When Pt<sub>5</sub>SnSb (space group P4/mmm) is calculated with r2SCAN, the lattice constant a is 4.008 Å, the lattice constant c is 7.684 Å, the density is 16.36 g/cm³, the mean distance to the nearest neighbour is 2.736 Å, the shortest distance from Sn to its first shell of neighbours is 2.834 Å and the longest distance from Sn to its first shell of neighbours is 2.858 Å.